Computed values

DFT (PBEsol) gives CaInGe (P63/mmc, hexagonal) a density of states N(E) averaged over approximately EF ± 0.4 eV of 0.226 states/eV per atom.
r2SCAN meta-GGA gives CrZn4 (I4/m, tetragonal) a volume per atom of 14.3 Å³ per atom.
HSE06+D3(BJ) predicts that NbS2 (P-6m2) has a density of states N(E) averaged over approximately EF ± 0.4 eV of 0.613 states/eV per atom.
SG4 predicts that Ba2Cu2O3 (100) (C2/m, monoclinic) (12.9 Å film) has an electron affinity χ of 1.62 eV.
HSE06 hybrid DFT gives a neutral Ti vacancy in Ti2Pt9Ge (P4/mmm, tetragonal) (24-atom cell, from the pure elements) (remark: doubtful: it includes the strain energy of another functional's geometry) a formation energy E_f of 4.18 eV.
HSE06 hybrid DFT predicts that YAg2Al (110) (Fm-3m, cubic) (4.8 Å film) (remark: doubtful: it includes the strain energy of another functional's geometry) has a γ_surf of 1.05 J m⁻².
DFT (PBEsol) gives Sn3PbF12 (P4/mmm) a volume per atom of 21.2 Å³ per atom.
r2SCAN meta-GGA predicts that AgInTiS3 (010) (Cmcm, orthorhombic) (22.7 Å film) (remark: doubtful: the k-mesh, or the interpolation on it, may be too coarse) has a γ_surf of 0.47 J m⁻².
PBEsol+DMFT predicts that Co2PtNi2 (C2/m, monoclinic) has a calculated band gap of 0.00 eV.
r2SCAN meta-GGA predicts that Ti2RhN (R-3m, rhombohedral) has a volume per atom of 12.3 Å³ per atom.
rigid-ion Morse (force field) gives Ca2ZrO4 (100) (Pbam, orthorhombic) (11.4 Å film) a γ_surf of 1.61 J m⁻².
HISS gives a sheet of Bi2PoSe2 (R3m) (2 layers) (remark: doubtful) an electron affinity χ of 5.95 eV.
r2SCAN meta-GGA gives LaPtAs (I41md, tetragonal) a cell length a of 4.242 Å, a lattice constant c of 15.17 Å, a mass per unit volume of 9.952 g cm⁻³, a mean nearest-neighbour distance of 2.734 Å and a minimum interatomic distance of 2.475 Å.
TM gives Cr4SnS8 (110) (F-43m, cubic) (10.6 Å film) a net magnetization of 0.82 μB per atom.
DFT (PBEsol) predicts that La2Rh2In3 (100) (C2/m, monoclinic) (9.4 Å film) has a density of states N(E) averaged over approximately EF ± 0.2 eV of 0.796 states/eV per atom.
r²SCAN+rVV10 predicts that SrV2O5 (Pmmn, orthorhombic) has a largest single-site spin moment (m_max) of 0.762 μ_B.